Q: What does HISS give for V_O–H complex near the a-SiO<sub>2</sub>/a-InGaZnO<sub>4</sub> interface (5.6 Å from interface 2 on the amorphous SiO<sub>2</sub> side) (remark: one site in one model; one charge is only metastable; the same calculation in HSE06 missed its lab check)?
A: The (+1/0) charge transition level above the VBM of amorphous InGaZnO<sub>4</sub> is 4.32 eV.

Q: What does HSE06 give for V_O–N complex near the a-Al<sub>2</sub>O<sub>3</sub>/a-InGaZnO<sub>4</sub> interface (2.4 Å from interface 1 on the amorphous InGaZnO<sub>4</sub> side) (remark: one site in one model; the glass itself may hold the carrier; includes a wider rearrangement of the stack; this method missed its lab check)?
A: The (+5/-1) charge transition level above the VBM of amorphous InGaZnO<sub>4</sub> is 2.17 eV.